Simulation summary

| compound | symmetry | system | method | E_vac − EF [eV] |
|---|---|---|---|---|
| (112̄0) rhombohedral Ti₂SnN surface | R3m | film 9.2 angstroms in thickness | r²SCAN | 3.67 |
| (010) orthorhombic CuZn₃Ga surface | Cmcm | film 11.5 angstroms in thickness | vdW-DF-C09 | 3.87 |